| Crystal | Symmetry | Case | Theory | Remark | Result |
|---|---|---|---|---|---|
| Y/Ta co-substituted Pca2₁ Hf<sub>0.5</sub>Zr<sub>0.5</sub>O<sub>2</sub> (Y on 6.25% of cation sites, Ta on 6.25% of cation sites) | - | clamped to the polar phase's (001) plane at +2% biaxial strain, in its own lowest orientation, one quasi-random Hf14Zr14Y2Ta2O64 cell | PBEsol | not checked against measurements | shortest lattice parameter of the pseudocubic cell 4.983 angstrom; length of the middle pseudocubic axis 5.145 angstrom; largest of the three pseudocubic cell lengths 5.352 angstrom |
| reaction Ir(C2H4)2(Cp)* → Ir(C2H4)2* + (Cp)* on Ir(211) precovered with 7.7 NH per nm² | - | 1.82 nm² cell | harmonic transition-state theory on r2SCAN+rVV10//rev-vdW-DF2 | the same calculation in rev-vdW-DF2 missed its lab check on clean surfaces' barriers; may be too fast, as any rise to the separated fragments isn't counted | base-10 logarithm of the reaction probability per incident gas molecule at 300 °C, if not blocked by the layer 0.0 |
| isolated Mn adatom at a close-packed step edge of Au(100) | - | - | transition-state theory on PBEsol with r2SCAN+rVV10's prefactor | the same calculation in r2SCAN+rVV10 missed its lab check on barriers | k<sub>edge</sub> per path for hopping along the step foot (T = 25 °C) 790 s⁻¹; k<sub>edge</sub> per path for hopping along the step foot (T = 100 °C) 71000 s⁻¹; k<sub>edge</sub> per path for hopping along the step foot (T = 250 °C) 1.2e+07 s⁻¹; k<sub>edge</sub> per path for hopping along the step foot (T = 400 °C) 2.1e+08 s⁻¹ |
| hydroxyl-covered monoclinic HfO<sub>2</sub>(-111) with OH densities of 2.3 nm⁻² (terminal) and 2.3 nm⁻² (bridging) | - | F atom (bonded to Ti, and to Hf of the surface; one of 2 alike) of intact adsorbed TiF4, coverage 0.76 per nm² | HSE06 ΔSCF on r2SCAN+rVV10 geometries | its lab check passed, but had no case like this | binding energy E<sub>b</sub> of the fluorine 1s level with respect to the vacuum level of the surface without adsorbates (calibrated to one measured line) 690.47 eV |
| HfZrO<sub>4</sub> (HZO) | Pc, No. 7 | W<sub>Hf</sub>, polar orthorhombic phase, Hf and Zr in alternate (001) planes, charge -2, spin 1, about C1 symmetry, nucleus: O with 2 Zr at 1.99 to 2.10 Å and 1 W at 2.07 Å, 2.07 Å from the atom with the most spin | HSE06 | this charge is never the stable one; the sign means little, as η is near 1 | ¹⁷O C<sub>Q</sub> -1.92 MHz; electric field gradient asymmetry parameter 0.98 |
| a-In<sub>2</sub>O<sub>3</sub> | - | reaction In-O + H2S → In-SH + H-O of one molecule with one In-O bond, at one 2.15 Å bond picked as typical, with the attacked In bonded to 6 O, and the leaving O to 3 In at angles of 90° and 119° to the bond | r2SCAN+rVV10 | this method missed its lab check on reaction energies; a learned potential made the glass; other bonds change too; the search is unsure in glasses with a metal; the molecule falls apart with no barrier | ΔG<sub>rxn</sub> (25 °C, each gas at 1 bar) 2.31 eV; ΔG<sub>rxn</sub> (400 °C, each gas at 1 bar) 3.01 eV; ΔG<sub>rxn</sub> (900 °C, each gas at 1 bar) 3.91 eV |
| Ti substituting for Ni at the coincidence interface of NiAl(110) with bcc Ta(110) | - | one solute atom per 0.70 nm², matched at 2:3 surface cells, rotated by 0°, Ta strained by 0.1% and 0.1% | RPBE | not checked against measurements; an idealized interface, with no sites tried inside the Ta | min E<sub>seg</sub> vs. substitutional solute in bulk NiAl (E<sub>seg</sub> < 0: segregation favored) -0.82 eV |
| gas-phase proton-transfer reaction NbF<sub>5</sub> + PH<sub>3</sub> → Nb(PH<sub>2</sub>)F<sub>4</sub> + HF | - | - | PW6B95-D3(BJ)//ωB97X-D3(BJ) | the same calculation in ωB97M-V missed its lab check on activation energies | enthalpy barrier at 298 K with respect to the free reactants on the singlet potential energy surface 115.9 kJ/mol |
| non-polar orthorhombic (Pbcn) HfO2 with La on 12.5% of the cation sites and compensating vacancies on 3.12% of the O sites, with the dopants filling adjacent cation planes in turn, normal to the polar phase's b axis | - | stress-free, Hf28La4O62 cell | HSE06 on r2SCAN+rVV10 geometries | not checked against measurements | highest occupied state relative to that of the ferroelectric Pca2_1 phase (anion alignment) -0.37 eV; lowest unoccupied level relative to that of the polar Pca21 phase, aligned at the anions 0.02 eV |
| GaN (gallium nitride) | - | (Cd<sub>Ga</sub>–In<sub>Ga</sub>) defect complex, charge 0, spin 1/2, about Cs symmetry, nucleus: Ga with 4 N at 1.93 to 1.95 Å, 1.95 Å from the atom with the most spin, mean of 2 alike | DD-PBE0 on HSE06 geometries | the isotropic part lacks core polarization | gallium-69 contact hyperfine constant -75.2 MHz; ⁶⁹Ga anisotropic hyperfine parameter b (A∥ = a + 2b) 1.43 MHz |
| MgO (magnesium oxide) | - | Ti<sub>Mg</sub>, charge +1, spin 1/2, about D4h symmetry, nucleus: Ti with 6 O at 2.01 to 2.09 Å, part of the defect and with the most spin | PBEsol on HSE06 geometries | not checked against measurements | ⁴⁷Ti QCC 31.1 MHz |
| GaAs (gallium arsenide) | - | (N<sub>As</sub>–V<sub>Ga</sub>) defect complex, charge -3, C3v symmetry, local vibrational mode: the 2nd highest of 2 | PBEsol at r2SCAN's lattice | - | vibrational wavenumber in the harmonic approximation using a cell with 64 sites and a single k point 300 cm⁻¹ |